{"compound": "Al7BN8", "space_group": "Cm, #8", "system": "substitutional Mn impurity at the B site (MnB), ordered alloy", "method": "DD-RSH-CAM", "remark": "a charge may not be stable; the carriers may be the host's own; a further charge may be stable; this method missed its lab check", "lowest stable charge [e]": -3}